We ran PBEsol + Landauer transport on interstitial C at the asymmetric Σ51 (1 -4 0)/(-10 -2 7) GB (48.9°) in bcc Mo (site at rank 64 of 123 in descending stability according to a machine-learned interatomic potential, solute atoms per area 0.81 nm⁻²) (remark: the same calculation in r2SCAN missed its lab check on pure metals' clean boundaries) and found that its specific resistance added to the clean boundary's is 0.035 fΩ m², its specific resistance is 1.02 fΩ m², its mean electron reflection probability (incident from the (1 -4 0) grain) is 57.1 %, its mean electron reflection probability (incident from the (-10 -2 7) grain) is 54.9 % and its Landauer conductance per area is 0.5508 ×10¹⁵ S/m².